Simulation summary

| Crystal | Symmetry | Case | Theory | Remark | Formation energy per atom [eV atom⁻¹] | expt. |
|---|---|---|---|---|---|---|
| SrPt2In3 | Cmcm | - | r2SCAN+SOC | doubtful: it includes the strain energy of another functional's geometry | -0.64 | - |
| Au4Ag3Sn2 | C2/m | - | LDA | doubtful: it includes the strain energy of another functional's geometry | -0.06 | - |
| CsCl-type LuCd | Pm-3m | - | PET-MAD-S 1.6 (machine-learned potential) | - | -0.33 | - |
| Sr6MgAg | I4/mmm | - | r2SCAN | - | -0.04 | - |
| Co2NiPd2Pt5Cu6 | P1 | - | PET-OMat-S (machine-learned potential) | - | -0.03 | - |
| Pb3O4 | P4_2/mbc | - | vdW-DF-cx | doubtful: it includes the strain energy of another functional's geometry | -1.05 | formation enthalpy -734.7 kJ/mol (tetragonal, 298 K) |
| AcZn2VN4 | I-42m | - | PBEsol | - | -0.73 | - |
| Pd5Te | Cmmm | - | LDA | doubtful: it includes the strain energy of another functional's geometry | -0.12 | - |
| PtCu2Ag3 | Cm | - | LDA | doubtful: it includes the strain energy of another functional's geometry | 0.07 | - |
| Ag2CdSiS3Te | Cm | - | PBEsol | - | -0.36 | - |
| Pb3Hg3SeTeS4 | Cm | - | MS0 | doubtful: it includes the strain energy of another functional's geometry | -0.21 | - |
| Mg3Y3Pd2Au | P-62m | - | PBEsol | - | -0.67 | - |
| CoPt2Al4 | P2/m | - | GAM | doubtful: it includes the strain energy of another functional's geometry | -0.47 | - |
| CdZn4S3Te2 | Imm2 | - | PBEsol | - | -0.57 | - |
| Na3Li2RuO4 | C2 | - | SevenNet-0 (machine-learned potential) | - | -1.30 | - |
| Al8N4AsP3 | Cm | - | r2SCAN | - | -0.88 | - |
| MgLaPt | P4/nmm | - | MACE-MPA-0 (machine-learned potential) | - | -0.88 | - |
| MgCd2Cl6 | C2/m | 2D sheet, 1 layer | SevenNet-l3i5+D3(BJ) (machine-learned potential) | - | -1.41 | - |
| SrRuNiSi2 | I-4m2 | - | PBEsol | - | -0.65 | - |
| Cu3AsTe4 | Pmn2_1 | - | r2SCAN | - | -0.05 | - |
| Y2NiZn | Fm-3m | - | HSE06 | - | -0.35 | - |
| ScAgTe2O8 | Cmmm | - | LDA | doubtful: it includes the strain energy of another functional's geometry | -1.65 | - |
| tetragonal BaWO4 | - | - | PBEsol | - | -2.70 | formation enthalpy -407.7 kcal/mol (298 K) |
| Cu3AgAu4O8 | Pm | - | LDA | doubtful: it includes the strain energy of another functional's geometry | -0.33 | - |
| CsRb3C4O4 | Amm2 | - | HSE06 | - | -0.84 | - |
| RuCo5Cu2 | P-6m2 | - | HSE06 | doubtful: it includes the strain energy of another functional's geometry | 0.15 | - |
| KRbSn2SO2 | C2/m | - | r2SCAN | - | -1.33 | - |
| SrMgAlSi3 | P3m1 | - | WC | doubtful: it includes the strain energy of another functional's geometry | -0.18 | - |
| Ti8Mn2Co5Rh | I4/mmm | - | PET-OMat-S (machine-learned potential) | - | -0.44 | - |
| In2Al2BAs2P3 | Cm | - | HSE06 | - | -0.34 | - |
| Hg3SSe2 | Cc | - | PBEsol | - | -0.19 | - |
| Ca6Zn5Sn | Immm | - | PBEsol | - | -0.31 | - |